- BaLi₄As₂ (R3̄m): HSE electron band mass 0.41 m_0
- Mg6S2Te3Se (P1): GGA-PBEsol electron band mass 0.19 m_0
- RhAlF₆ (R3̄): HISS electron band mass 2.69 m_0
- SrCaAsBr (R3m): mBEEF electron band mass 0.51 m_0
- CsRbIn₂Br₆ (Cm): PBEsol+D3 electron band mass 1.18 m_0
- Li2MgCl2Br2 (Cmmm): PBEsol+D3(BJ) electron band mass 0.31 m_0
- Ca2LaNbO6 (I4/m): r²SCAN electron band mass 0.97 m_0
- AuIrSe₂ (R3̄m): GGA-PBEsol electron band mass 0.28 m_0
- Rb5NaO2Te (P4/mmm): r²SCAN electron band mass 0.43 m_0
- NaBrCl₂ (R3̄m): TASK electron band mass 2.10 m_0
- GaAsSiSe (P3m1): LDA (remark: doubtful: the gap is so narrow that the bands may be inverted) electron band mass 0.36 m_0
- MgLu2SiO6 (R-3): WC electron band mass 0.39 m_0